Computed values

Q: What does GGA-PBEsol give for NaLaHf2O6 [No. 121]?
A: The formation energy from the elements is -3.36 eV per atom.

Task: estimate the GGA-PBEsol result for Ti2NbVO8 [No. 47] (remark: doubtful: it includes the strain energy of another functional's geometry).
Answer: formation energy from the elements -2.79 eV per atom

Q: What does rev-vdW-DF2 give for ZrHfInC [No. 187] (remark: doubtful: it includes the strain energy of another functional's geometry)?
A: The formation energy from the elements is -0.78 eV per atom.

Task: estimate the GGA-PBE result for HfZrSiGe [Pmm2].
Answer: formation energy from the elements -0.52 eV per atom